Calculated properties

According to DFT (r2SCAN), Y2BiO2 (space group I4/mmm) has a volume of 20.2 Å³/atom.
At the DFT (r2SCAN) level, LaBiO2Se (space group P21/m) (uniaxial [001] strain of +1.5%) shows a volume of 21.3 Å³/atom.
At the HISS level, Ti2V3C4 (space group C2/m) (under an applied pressure of 4 GPa) shows a volume of 9.8 Å³/atom.
At the r²SCAN+D3(BJ)-ATM level, Cs6OTe2 (space group Fm-3m) shows a volume of 42.0 Å³/atom.
At the DFT-PBEsol level, AlB4P4Sb (space group I-4) shows a lowest optical phonon at the zone centre (negative if imaginary) of 187.2 cm⁻¹, a mean electronic relative permittivity of 10.88, a mean lattice thermal conductivity at 300 K of 71.49 W/(m K), a lattice thermal conductivity across the c axis at 300 K of 69.92 W/(m K), a lattice thermal conductivity along the c axis at 300 K of 74.64 W/(m K) and a mean lattice thermal conductivity at 300 K with a single isotope of each element of 74.58 W/(m K).
According to PET-MAD-S 1.6 (machine-learned potential), Sr2PdPt (space group R3m) (fixed Sr2PdCu cell) (remark: without LO-TO splitting) has a highest zone-center phonon frequency of 220 cm-1.
According to DD-RSH-CAM, HfSi2C3 (space group P3m1) has a calculated smallest direct gap of 1.862 eV.
According to DFT (r2SCAN), SrPdF6 (space group R-3) (remark: doubtful) has a hole mass (harmonic mean over directions) of 3.648 m_e.